Q: What does r²SCAN+rVV10 give for TiGeNbTe4 (space group No. 2)?
A: The volumetric mass density is 6.51 g/cm3, the formation energy with respect to competing phases is 35 meV atom⁻¹, the cohesive energy per atom is 4.28 eV/atom and the Fermi-level density of states is 0.19 per eV per atom.

Task: estimate the r²SCAN result for NiPd5In2 (space group Cmmm).
Answer: largest atomic magnetic moment 0.72 Bohr magnetons, saturation magnetization 0.00 T, absolute spin polarisation at the Fermi level 0.00 % and lowest energy among non-FM spin configurations, referenced to FM -10.1 meV per magnetic atom

Q: What does r²SCAN+rVV10 give for PtSeO5 (space group No. 143) (remark: the magnetic order is undecided)?
A: The largest atomic magnetic moment is 0.57 Bohr magnetons, the saturation magnetization is 0.04 T and the lowest energy among non-FM spin configurations, referenced to FM is -15 meV per magnetic atom.

Q: What does r²SCAN+U+rVV10 give for Zn2MnSnO6 (space group Pc)?
A: The formation energy per atom is -1.81 eV/atom.

Q: What does r²SCAN give for WCrCoCaSe6 (space group No. 1)?
A: The V/N is 22.2 A^3/atom.

Q: What does r²SCAN+U+rVV10 give for NbCrO5 (space group No. 85)?
A: The formation energy per atom is -2.27 eV/atom.

Task: estimate the r²SCAN result for AlFeMnTi (space group No. 216).
Answer: formation energy per atom -0.24 eV/atom

Q: What does r²SCAN give for HfMn4Si3 (space group Cmcm)?
A: The shear modulus G is 98 GPa and the Young's modulus E is 237 GPa.